1. TiSn2S6 in P-31m: r2SCAN+D3(BJ) volume 22.0 Å^3/atom
2. Nb2Zn3Ga in R-3m: hybrid DFT (HSE06) average DOS within approximately ±0.4 eV of the Fermi level 0.336 states/eV per atom
3. ZrNi5Pt3 in Imm2: DFT (PBEsol) enthalpy of formation -0.34 eV per atom
4. Yb2CN2O2 in P-3m1, B substituting for C, 1 in 4: DFT (r2SCAN) (remark: doubtful: the run may have ended in a false, metastable or unconverged electronic or spin state) substitution energy 0.61 eV
5. Pb7SSe2Te4 in P1: DFT (PBEsol) calculated maximum bandgap in the neighbourhood of the Fermi energy 0.315 eV, calculated highest occupied to lowest unoccupied eigenvalue gap 0.315 eV
6. MgPtCuIn in F-43m, (110) surface plane, 6.7 Å thin film: DFT (r2SCAN) average DOS within approximately ±0.2 eV of the Fermi level 0.403 states/eV per atom
7. Nb3Au2 in I4/mmm, La dopant on a Nb site (next to 5 Au and 9 Nb), on 1 of 15 sublattice sites: DFT (r2SCAN) substitution energy 1.25 eV
8. TaMo in P4mm, (110) surface, 9.0 Å film: SG4 average DOS within approximately ±0.2 eV of the Fermi level 0.878 states/eV per atom
9. cesium peroxide in Cmce, (110) surface plane, 15.9 Å thin film: MS1 calculated lowest direct bandgap 1.193 eV
10. tribarium silicate in I4/mcm, Ti dopant on a Ba site (8-fold site), on 1 of 12 sublattice sites: BEEF-vdW substitution energy 2.75 eV
11. Al2CS in P-4m2, Ge substituting for C, 1 in 8: DFT (PBEsol) (remark: doubtful) substitution energy 1.06 eV
12. Ba4SbTe2Br in I4/mmm: DFT (r2SCAN) calculated maximum bandgap in the neighbourhood of the Fermi energy 0.935 eV, calculated highest occupied to lowest unoccupied eigenvalue gap 0.935 eV
13. AuAgIn2Te4 in Fmm2: DFT (r2SCAN) unit cell dimension a 9.103 Å, b 9.108 Å, unit cell dimension c 13.00 Å, ρ_calc 6.439 g/cm3, mean nearest-neighbour distance 2.766 Å, mean nearest-neighbour (NN) distance of silver for a coordination number of 4 2.777 Å
14. Y3Cu2Al in P4/mmm: SevenNet-0 (machine-learned potential) enthalpy of formation -0.31 eV per atom
15. ZrTiGe in I4/mmm: SG4 average DOS within approximately ±0.4 eV of the Fermi level 0.965 states/eV per atom
16. Ti5Si3N in P6_3/mcm, neutral N on the Si site, periodic cell with 36 atoms: r2SCAN+D3(BJ)-ATM average DOS within approximately ±0.4 eV of the Fermi level 0.485 states/eV per atom
17. La3SnSb2 in Immm: DFT (PBEsol) bulk modulus B 55 GPa
18. CaMg5Ag2 in Immm, (100) surface, 9.0 Å film: rMS-RPBEl (remark: doubtful: it includes the strain energy of another functional's geometry) surface energy per unit area 0.73 J m-2
19. V6AlGe in Pm-3, Pb substituting for Ge, 1 in 4: PBEsol+DMFT maximum long-time d-shell magnetic moment in the paramagnetic phase 0.442 μB, maximum equal-time d-shell moment 1.947 μB
20. Ba2Au2SnAs in P-6m2, Ga dopant on an As site, on 1 of 4 sublattice sites: vdW-DF3-opt2 (remark: doubtful: it includes the strain energy of another functional's geometry) substitution energy 0.85 eV
21. ordered K0.5Na0.5HgBr3 in R-3, (11-20) surface plane, 14.2 Å thin film: HSE12+SOC ionization potential (IP) 7.57 eV
22. BaCa4Te5 in C2/m, (110) surface, 8.6 Å film: DFT (LDA) calculated energy gap 1.70 eV
23. LiMg3W2Pd18 in I4mm: HISS calculated energy gap 0.00 eV
24. ScRh4 in I4/m: PET-MAD-S 1.6 (machine-learned potential) volume 14.7 Å^3/atom